Simulation summary

PBEsol gives Ag4 Cs7 (space group C2/m) a magnetization M of 0.0 Bohr magnetons per atom.

r²SCAN gives CdSn2TeO8 (space group C2/c) a magnetization M of 0.0 Bohr magnetons per atom.